Calculated properties

* SiO₂(101) (α-cristobalite, single SiOH: 4.9 nm⁻²), N atom (in a molecule with no bond to the surface; bonded to H, N and C; accepting an H bond from O) of intact adsorbed tBuNHNH2, coverage 0.61 per nm²: r2SCAN+rVV10 nitrogen–hydrogen bond length 1.02 angstrom, r(N-N) 1.43 angstrom, nitrogen–carbon bond length 1.49 angstrom, length of the hydrogen bond accepted from oxygen, measured between H and the acceptor 1.71 angstrom, height z (z = 0 at the top heavy atom of the adsorbate-free surface) 1.8 angstrom
* (0001) surface of β-Si₃N₄ with NH₂ and NH coverages of 6.0 and 6.0 nm⁻², surface N atom (bonded to H and Si, and to W of the adsorbate; accepting an H bond from N, donating an H bond to N; level with the adsorbate-free surface's top heavy atom) beside the adsorbed product of the step N-W(NtBu)2(NMe2)* + NH3 → N-W(NtBu)2(NH2)* + HNMe2 (earlier: W(NtBu)2(NMe2)2 binds at N-H and loses NMe2 as HNMe2), coverage 0.67 per nm²: r2SCAN+rVV10 (remark: the product may have lower forms) nitrogen–hydrogen bond length 1.03 angstrom, nitrogen–silicon bond length 1.73 angstrom, distance from surface N to the bonded W atom of the adsorbate 1.96 angstrom, length of the hydrogen bond accepted from nitrogen, measured between H and the acceptor 2.39 angstrom, donated H-bond length (H···N) 1.98 angstrom